Within r2SCAN+rVV10, the (112) surface of SrPd2Sb2 (P4/nmm) is found to have a vacuum work function of 4.1 eV. LaTh3S4 (C2/m) was studied in r2SCAN, where its average volume per atom equals 24 A^3/atom. CuCd2InS4 (Pmn21) was studied in r2SCAN, where its volumetric mass density equals 4.75 g/cm³, its decomposition energy (negative if stable) equals 9 meV/atom and its cohesive energy of the solid equals 3.24 eV/atom. cadmium pyrotantalate (Fd-3m) was studied in r2SCAN+rVV10, where its formation energy from the elements equals -2.5 eV/atom.